DFT results

delta-SnAu
functional: r2SCAN meta-GGA
magnetic moment per atom: 0.00 μ_B/atom

Cr3NaK2H12 [C2/c]
functional: r2SCAN meta-GGA
magnetic moment per atom: 0.00 μ_B/atom

InYN2 [P3m1]
functional: r2SCAN meta-GGA
magnetic moment per atom: 0.00 μ_B/atom

V2OCl4 [P42/mmc]
functional: r²SCAN+U+rVV10
magnetic moment per atom: 0.00 μ_B/atom

KBaFeRu3As4 [Pmm2]
functional: r2SCAN meta-GGA
magnetic moment per atom: 0.00 μ_B/atom

OsCr2CsO6 [Cmcm]
functional: r²SCAN+U
remark: the magnetic order is undecided
magnetic moment per atom: 0.00 μ_B/atom

WZrO4 [P21/c]
functional: r2SCAN meta-GGA
magnetic moment per atom: 0.00 μ_B/atom

PtCo2S3 [P42/mmc]
functional: r²SCAN+rVV10
magnetic moment per atom: 0.00 μ_B/atom

BeCuO2 [P42/mmc]
functional: r²SCAN+U+rVV10
magnetic moment per atom: 0.00 μ_B/atom

IrO3F [P21/c]
functional: r²SCAN+rVV10
remark: the magnetic order is undecided
magnetic moment per atom: 0.06 μ_B/atom

AlNbZr2 [P42/mmc]
functional: r2SCAN meta-GGA
remark: the magnetic order is undecided
magnetic moment per atom: 0.12 μ_B/atom

Al2BeLiSb3 [P63]
functional: r2SCAN meta-GGA
magnetic moment per atom: 0.00 μ_B/atom

RuBa2 [P-3m1]
functional: optB86b-vdW
magnetic moment per atom: 0.00 μ_B/atom

WCo3N5 [P3m1]
functional: r2SCAN meta-GGA
remark: the magnetic order is undecided
magnetic moment per atom: 0.31 μ_B/atom

Mo2O5 [P-1]
functional: r²SCAN+U
magnetic moment per atom: 0.00 μ_B/atom

Be4NiO3 [P-4m2]
functional: r2SCAN meta-GGA
magnetic moment per atom: 0.00 μ_B/atom

lacunar spinel Nb4GaS8
functional: r2SCAN meta-GGA
magnetic moment per atom: 0.00 μ_B/atom

Zn5Ta3Ba [P-3m1]
functional: r2SCAN meta-GGA
remark: the magnetic order is undecided
magnetic moment per atom: 0.04 μ_B/atom

GaRh2As [Pmn21]
functional: r2SCAN meta-GGA
magnetic moment per atom: 0.00 μ_B/atom

BiIn5Se [P1]
functional: r²SCAN+rVV10
magnetic moment per atom: 0.00 μ_B/atom

SnPbCs2 [Ibca]
functional: r²SCAN+rVV10
magnetic moment per atom: 0.00 μ_B/atom

IrNiO4 [Cmmm]
functional: r²SCAN+U
magnetic moment per atom: 0.00 μ_B/atom

Mn5Nb2Ti3 [Cmcm]
functional: r2SCAN meta-GGA
magnetic moment per atom: 0.34 μ_B/atom

ZrCu2O5 [C2/m]
functional: r2SCAN meta-GGA
magnetic moment per atom: 0.00 μ_B/atom

Ni3EuN3 [C2/c]
functional: r²SCAN+rVV10
magnetic moment per atom: 0.00 μ_B/atom

SrC2 [C2/m]
functional: DFT (PBEsol)
magnetic moment per atom: 0.00 μ_B/atom

TcTi2Mn3O9 [P3c1]
functional: r²SCAN+U
magnetic moment per atom: 0.00 μ_B/atom

Hf2SiN4 [Fd-3m]
functional: r2SCAN meta-GGA
magnetic moment per atom: 0.00 μ_B/atom

Fe2SrS4 [I422]
functional: r2SCAN meta-GGA
magnetic moment per atom: 0.00 μ_B/atom

Sc6Si [P-3m1]
functional: r2SCAN meta-GGA
remark: the magnetic order is undecided
magnetic moment per atom: 0.14 μ_B/atom

TaTiO3 [P-62m]
functional: r²SCAN+U
magnetic moment per atom: 0.00 μ_B/atom

TiCuS2 [P21/m]
functional: r²SCAN+rVV10
magnetic moment per atom: 0.00 μ_B/atom